Task: estimate the r²SCAN+U result for LiTl2Er2W4O16 (P1).
Answer: formation energy -2.47 eV per atom

Q: What does r2SCAN give for Pd5PtSi (P4/mmm)?
A: The net magnetic moment is 0.00 μB per atom.

Task: estimate the r2SCAN result for Ruddlesden-Popper Ca4Ti3O10.
Answer: density 3.88 g/cm³, energy above competing phases 7 meV/atom and cohesive energy 6.40 eV/atom

Q: What does r²SCAN+rVV10 give for AuIn24As7Se48 (P1) (without spin polarization)?
A: The volume is 27.3 Å³ per atom.

Task: estimate the r²SCAN+rVV10 result for the AgZnGaSe3(110) surface (C222_1).
Answer: surface energy 0.47 J/m²

Task: estimate the r2SCAN result for the TbFe2B2(100) surface (I4/mmm) (slab: large).
Answer: adsorption energy of F by r2SCAN -2.727 eV

Task: estimate the r²SCAN+rVV10 result for Zr3Ti2Ga3 (P6_3/mcm).
Answer: shear modulus 77 GPa and Young's modulus 191 GPa

Q: What does r2SCAN give for 2H-BaNiO3 (P6_3/mmc)?
A: The density is 6.13 g/cm³, the energy above competing phases is -106 meV/atom and the cohesive energy is 5.00 eV/atom.

Task: estimate the r2SCAN result for the neutral O vacancy (VO) in CdPdAs4O12 (P-31m).
Answer: change of the net moment by a vacancy 2 μB

Task: estimate the DD-RSH-CAM with spin-orbit coupling result for K2SiAs2 (Ibam).
Answer: computed excess of the least direct gap over the band gap by DD-RSH-CAM 0.38 eV

Task: estimate the r2SCAN result for Nb2FeB2 (P4/mbm).
Answer: density 7.65 g/cm³, energy above competing phases 17 meV/atom, cohesive energy 6.63 eV/atom and states at Fermi level 0.32 per eV per atom

Task: estimate the HSE06 result for BaIn2Sb4 (Pnma).
Answer: computed band gap 0.55 eV
In the lab, it shows a band gap of 0.1 eV (approximate).